PbGe10C3 (Imm2)
functional: PBEsol
volume per atom: 19.1 Å^3/atom

NbTa2Fe3 (#123)
functional: LDA
formation energy per atom: -0.17 eV atom⁻¹

TiMnTe4 (C2/m)
functional: rev-vdW-DF2
formation energy per atom: -0.43 eV atom⁻¹

bismuth tungstate (#41), +2% biaxial strain parallel to (100)
functional: DD-RSH-CAM
theoretical bandgap energy: 4.38 eV

Mo4Rh8Co3Ir (#8)
functional: BEEF-vdW
remark: doubtful: it includes the strain energy of another functional's geometry
formation energy per atom: -0.16 eV atom⁻¹

PdSn3P4 (#38)
functional: PBEsol
density of states N(E) averaged over approximately EF ± 0.4 eV: 0.285 states/eV per atom
E − E(I-42m ordering): 35.26 meV atom⁻¹

BaSrAl4S8 (C222), +2% biaxial strain in the (100) plane
functional: SG4
volume per atom: 24.5 Å^3/atom

L12 TiPd3 (Pm-3m), -2.4% biaxial strain in the (111) plane
functional: SevenNet-l3i5 (machine-learned potential)
E(ε) − E(0): 16.64 meV atom⁻¹
mean in-plane stress σ∥ (positive = tensile): -7.843 GPa

PdPbS4 (#10)
functional: rev-vdW-DF2
density: 6.227 g cm⁻³
mean nearest-neighbor separation: 2.484 Å
lattice parameter a: 4.705 Å
lattice parameter b: 3.776 Å
c: 6.634 Å
conventional unit-cell parameter β: 90.82 degrees

K2CaBr4 (#139)
functional: r2SCAN
volume per atom: 37.7 Å^3/atom

C8H10FNO (P-1)
functional: r2SCAN+D3(BJ)-ATM
remark: doubtful
hole effective mass (harmonic mean over directions): 4.763 m_e

Cu3NO4 (#164)
functional: HSE06+D3(BJ)
theoretical bandgap energy: 1.39 eV

Cr2NiZn (#123)
functional: PET-OMat-S (machine-learned potential)
G_VRH: 47.10 GPa
Hill-averaged Young's modulus: 121.5 GPa
highest phonon frequency at q = 0 for the cell used in the calculation: 292.1 1/cm
polycrystalline Poisson's ratio ν (Hill average): 0.290

SbGaNAs (#25)
functional: r2SCAN
density: 5.753 g cm⁻³
mean nearest-neighbor separation: 2.197 Å
lattice parameter a: 3.264 Å
lattice parameter b: 3.791 Å
c: 19.63 Å
Sb-site bond length averaged over the 2 nearest neighbours: 2.222 Å

C20H8N2S4 (#4)
functional: rVV10
CBM effective mass: 4.55 m_e

YLuAl2O6 (#164), uniaxial strain ∥ [1-100]: +2%
functional: r2SCAN
CBM effective mass: 0.39 m_e

Mg3Pt2Cd2 (#166)
functional: r2SCAN
density of states N(E) averaged over approximately EF ± 0.2 eV: 0.339 states/eV per atom
G_VRH: 20.27 GPa
Hill-averaged Young's modulus: 56.54 GPa
C11: 141.3 GPa
C12: 109.7 GPa
C13: 52.63 GPa

V4CuNi3 (#42), +0.75% biaxial strain parallel to (001)
functional: PET-OMAD-S (machine-learned potential)
E(ε) − E(0): 1.405 meV atom⁻¹
mean in-plane stress σ∥ (positive = tensile): 2.584 GPa

ErNiO2 (R-3m)
functional: PBEsol+DMFT
remark: not the ground state
maximum long-time d-shell magnetic moment in the paramagnetic phase: 1.023 μB
largest instantaneous d-shell magnetic moment: 1.157 μB

Ta2MoS5Se (Cm), +3% shear strain between [100] and [010]
functional: HSE06+D3(BJ)
density of states N(E) averaged over approximately EF ± 0.2 eV: 0.443 states/eV per atom
E(ε) − E(0): 4.098 meV atom⁻¹
stress in shear: 2.495 GPa

Ag5Pd3Al (Imm2)
functional: r2SCAN
volume per atom: 16.1 Å^3/atom

Mn6S4SeTe (#8)
functional: r2SCAN
remark: not the ground state
largest atomic spin magnetic moment: 4.524 μB

RhCu2Al4 (#65), -2% biaxial strain parallel to (001)
functional: r2SCAN
maximum first-shell Cu–neighbour separation r_max: 2.985 Å
relative change in the (001) interplanar spacing: 1.641 %

InScZnO4 (#160)
functional: PBEsol
hole effective mass (harmonic mean over directions): 1.922 m_e
G_VRH: 53.22 GPa
Hill-averaged Young's modulus: 143.3 GPa
C11: 248.6 GPa
C12: 155.6 GPa

BiTlF6 (#225), uniaxial strain ∥ [001]: -2.4%
functional: PBEsol
CBM effective mass: 0.40 m_e

ScGaInBN4 (Pm)
functional: r2SCAN
remark: doubtful
hole effective mass (harmonic mean over directions): 0.740 m_e

GaBN2 (#115)
functional: PBEsol
volume per atom: 8.4 Å^3/atom

ordered TiSi0.5Ge0.5O4 (#51), cell parameters taken from Sn2SiGeO8
functional: r2SCAN
CBM effective mass: 0.73 m_e

NbWMoSe6 (#156)
functional: GFN1-xTB (tight binding)
remark: doubtful: it relaxed to a cell whose proportions differ from the given one's by over 8%
bulk modulus B0: 55 GPa

CaAuGa6 (#123), at 20 GPa
functional: HSE06
density of states N(E) averaged over approximately EF ± 0.2 eV: 0.104 states/eV per atom

B2 cobalt monosilicide, -4.5% (001) biaxial strain, out-of-plane dimension fixed
functional: r2SCAN+SOC
density of states N(E) averaged over approximately EF ± 0.2 eV: 0.429 states/eV per atom
largest atomic spin magnetic moment: 0.682 μB
magnitude of the largest atomic orbital magnetic moment: 0.012 μB

Ta3GaC2 (#194)
functional: HSE06
remark: doubtful: it includes the strain energy of another functional's geometry
formation energy per atom: -0.70 eV atom⁻¹